Simulation summary

Calculations on NiFe₂V (P4/mmm, no. 123) with r2SCAN with spin–orbit coupling yield a μ₀M_spin of 0.72 T. With r2SCAN with spin–orbit coupling, we obtain for Ru₃CoZr₄ (P4/mmm, no. 123) a μ₀M_spin of 0.11 T. Calculations on Ru₄YCa (F4̄3m, no. 216) with r2SCAN with spin–orbit coupling yield a μ₀M_spin of 0.35 T. Calculations on Ni₄MnTa (F4̄3m, no. 216) with r2SCAN with spin–orbit coupling yield a μ₀M_spin of 0.73 T. Calculations on Y3Co7Zn2 (R-3m) with r2SCAN with spin–orbit coupling yield a μ₀M_spin of 0.57 T. Calculations on CoMn₃ (P4/mmm, no. 123) with r2SCAN with spin–orbit coupling yield a μ₀M_spin of 1.11 T. With r2SCAN with spin–orbit coupling, we obtain for Mn₅S₈ (F4̄3m, no. 216) a μ₀M_spin of 0.43 T. Calculations on GeVO₄ (I4̄, no. 82) with r2SCAN with spin–orbit coupling yield a μ₀M_spin of 0.11 T.